Calculations on the (11-20) surface of VMoN2 (space group P-6m2) (7.1 Å film) with PBE yield a surface energy of 2.49 J/m².
With LDA, we obtain for an ordered Hf<sub>0.5</sub>Zr<sub>0.5</sub>O<sub>2</sub>(010) slab (space group P2<sub>1</sub>/m, #11) (slab thickness = 3.6 Å) (remark: doubtful: it includes the strain energy of another functional's geometry) a surface energy of 1.24 J/m².
Calculations on the (11-20) surface of HfZr3N4 (space group P-6m2) (4.7 Å film) with PET-OMAD-S (machine-learned potential) yield a surface energy of 2.55 J/m².
Calculations on the (111) surface of FeIr3 (space group Pm-3m) (6.5 Å film) with PET-MAD-S 1.6 (machine-learned potential) yield a surface energy of 2.65 J/m².